{"compound": "Zr3O(0001) on top of Mg2PN3(100)", "method": "r2SCAN+rVV10", "shortest film–substrate distance [Å]": 2.22, "interface dipole (ID) [eV]": 2.68}
{"compound": "C2/m Ni3Sn4(20-1) on R-3m CuInO2(01-12)", "method": "r2SCAN+rVV10", "remark": "this method failed a lab check: work of separation", "W_sep [J m⁻²]": 1.12}
{"compound": "MgAl2C2(0001)/Ba3V2O8(0001) heterointerface", "method": "r2SCAN+rVV10 with HSE06 band edges", "valence-band edge of MgAl2C2 above that of Ba3V2O8 [eV]": 4.70, "conduction-band edge of MgAl2C2 above that of Ba3V2O8 [eV]": 1.89}
{"compound": "junction between β-Al0.75In0.25GaO3 and β-Al1.5In0.25Ga0.25O3, coherently strained to (010)-oriented β-Al0.75In0.25GaO3", "method": "a dielectric-dependent hybrid + SOC", "remark": "this method failed a lab check: barrier for holes", "valence-band edge of β-Al0.75In0.25GaO3 above that of β-Al1.5In0.25Ga0.25O3 [eV]": 0.180}